DFT results

1. lithium silver neptunium oxide Li2AgNpO6 in C2/m: r2SCAN (remark: Its Ag is formally divalent, but has no moment here. Opposed spins weren't tried, and may lie lower and have a far wider gap, so this state and its values may be false) number of 4d electrons per silver atom in filled states 9.0, occupied Ag 4d band centre relative to the VBM -4.08 eV, number of 6d electrons per neptunium atom in filled states 1.8, occupied Np 6d band centre relative to the VBM -3.67 eV, number of 5f electrons per neptunium atom in filled states 3.5, occupied Np 5f band centre relative to the VBM -2.36 eV
2. lanthanum manganese boride La5Mn2B6 in R-3m: r2SCAN number of 5d electrons per lanthanum atom in filled states 2.3, occupied La 5d band center relative to the Fermi level -1.64 eV, number of 4f electrons per lanthanum atom in filled states 0.2, occupied La 4f band center relative to the Fermi level -1.36 eV, number of 3d electrons per manganese atom in filled states 5.6, occupied Mn 3d band center relative to the Fermi level -2.47 eV
3. scandium hafnium iridium germanide Sc2HfIr3Ge3 in Amm2: r2SCAN number of 4s electrons per germanium atom in filled states 1.3, occupied Ge 4s band center relative to the Fermi level -9.86 eV, number of 4p electrons per germanium atom in filled states 3.1, occupied Ge 4p band center relative to the Fermi level -3.93 eV
4. calcium rhodium germanide Ca8Rh2Ge in Cm: r2SCAN number of 4d electrons per rhodium atom in filled states 9.1, occupied Rh 4d band center relative to the Fermi level -1.79 eV, number of 4s electrons per germanium atom in filled states 1.8, occupied Ge 4s band center relative to the Fermi level -7.89 eV, number of 4p electrons per germanium atom in filled states 4.3, occupied Ge 4p band center relative to the Fermi level -1.52 eV
5. TiNiAuAl intermetallic in F-43m: r2SCAN number of 3d electrons per titanium atom in filled states 2.9, occupied Ti 3d band center relative to the Fermi level -2.33 eV, number of 3d electrons per nickel atom in filled states 8.9, occupied Ni 3d band center relative to the Fermi level -1.85 eV, number of 5d electrons per gold atom in filled states 9.5, occupied Au 5d band center relative to the Fermi level -6.07 eV
6. C4H6O2N2 in P2_1/c: r2SCAN+rVV10 number of 2p electrons per carbon atom in filled states 2.3, occupied C 2p band centre relative to the VBM -5.61 eV, number of 1s electrons per hydrogen atom in filled states 0.6, occupied H 1s band centre relative to the VBM -5.62 eV, number of 2p electrons per oxygen atom in filled states 4.7, occupied O 2p band centre relative to the VBM -2.77 eV
7. lanthanum hafnium arsenide La3HfAs4 in Cmmm: r2SCAN+rVV10 number of 4p electrons per arsenic atom in filled states 3.8, occupied As 4p band center relative to the Fermi level -2.69 eV
8. lanthanum gallium antimonide LaGaSb2 in C222_1: r2SCAN+rVV10 number of 4p electrons per gallium atom in filled states 1.9, number of 5s electrons per antimony atom in filled states 1.6, occupied Sb 5s band center relative to the Fermi level -8.90 eV, number of 5p electrons per antimony atom in filled states 3.4, occupied Sb 5p band center relative to the Fermi level -2.25 eV
9. barium indium niobium oxide Ba3InNb2O9 in P-3m1: r2SCAN number of 4d electrons per niobium atom in filled states 2.7, occupied Nb 4d band center relative to the Fermi level -6.11 eV, number of 2p electrons per oxygen atom in filled states 5.0, occupied O 2p band center relative to the Fermi level -5.26 eV
10. RbBiH2F8 in P-1: r2SCAN+rVV10 number of 1s electrons per hydrogen atom in filled states 0.2, occupied H 1s band centre relative to the VBM -4.90 eV, number of 2p electrons per fluorine atom in filled states 5.6, occupied F 2p band centre relative to the VBM -1.33 eV
11. AlSbO4 in Cmmm: r2SCAN number of 3p electrons per aluminum atom in filled states 0.7, occupied Al 3p band centre relative to the VBM -4.25 eV, number of 5s electrons per antimony atom in filled states 0.7, occupied Sb 5s band centre relative to the VBM -8.81 eV, number of 5p electrons per antimony atom in filled states 1.1, occupied Sb 5p band centre relative to the VBM -5.36 eV
12. AgHfGe2O7 in C2: r2SCAN number of 4p electrons per germanium atom in filled states 0.9, occupied Ge 4p band centre relative to the VBM -4.32 eV, number of 2p electrons per oxygen atom in filled states 5.0, occupied O 2p band centre relative to the VBM -2.63 eV
13. sodium actinium osmium oxide NaAcOsO6 in P312: r2SCAN number of 2p electrons per oxygen atom in filled states 4.7, occupied O 2p band centre relative to the VBM -1.91 eV
14. Ag6TaVSe8 in P-4m2: r2SCAN+rVV10 number of 4d electrons per silver atom in filled states 9.7, occupied Ag 4d band centre relative to the VBM -4.07 eV, number of 5d electrons per tantalum atom in filled states 3.9, occupied Ta 5d band centre relative to the VBM -3.21 eV, number of 3d electrons per vanadium atom in filled states 3.8, occupied V 3d band centre relative to the VBM -2.52 eV
15. ordered Ba0.5Sr0.25Ca0.25 in Cmmm: r2SCAN number of 5p electrons per barium atom in filled states 6.0, occupied Ba 5p band center relative to the Fermi level -14.67 eV
16. potassium thallium beryllium fluoride KTl3Be2F8 in P-3m1: r2SCAN number of 2p electrons per fluorine atom in filled states 5.6, occupied F 2p band centre relative to the VBM -2.41 eV